hydrolysis of the Ge–Si bond in the SiGe cluster model Ge(GeH$_{3}$)$_{2}$(OH)-SiH$_{3}$ by H2O in aqueous solution, microsolvated by 3 additional waters, in pure water, direct adduct-free channel / ωB97M-V/SMD//B3LYP-D4 (remark: this method missed its lab check; ωB97M-V's barriers for Ge and SiGe are far above those from measured etch rates) / Gibbs energy barrier at 25 °C (largest rise from the reactants or any minimum reached first) 167.1 kJ/mol / log10 of the Eyring rate per bond in s⁻¹ (25 °C, in pure water) -16.5
the aqueous oxidation of the Si-Si bond of SiH2(OH)-SiH3 (a cluster model of silicon) by H2O2, 3 further explicit waters, etchant at 1 mol/L, multistep oxidation / ωB97M-V/SMD//B3LYP-D4 (remark: this method missed its lab check) / Gibbs energy barrier at 25 °C (largest rise from the reactants or any minimum reached first) 90.0 kJ/mol / log10 of the Eyring rate per bond in s⁻¹ (25 °C, 1 mol/L of etchant) -3.0 / log10 of the second-order Eyring rate constant per bond in L mol⁻¹ s⁻¹ (25 °C, dilute limit) -3.0